Simulation summary

| compound | space group | system | theory | remark | result |
|---|---|---|---|---|---|
| YCo2Zn (11-20) surface | R3m, No. 160 | 6.0 Å film | HISS | - | density of states within about 0.2 eV of the Fermi level 0.439 states/eV per atom; spin polarisation near the Fermi level -0.52 %; largest spin moment on one atom 1.973 μB |
| ordered AlP0.6Sb0.4 | Imm2, No. 44 | - | r²SCAN | - | hole mass (harmonic mean over directions) 0.331 m_e |
| Ag2In3Sn2 (100) surface | C2/m, No. 12 | 8.3 Å film | r2SCAN+SOC | doubtful | density of states within about 0.2 eV of the Fermi level 0.366 states/eV per atom |
| Y8Si3PTe4 | R-3m, No. 166 | Hf on the Y site (next to 3 Si and 3 Te), 1 in 16 | LDA | - | density of states within about 0.4 eV of the Fermi level 0.264 states/eV per atom |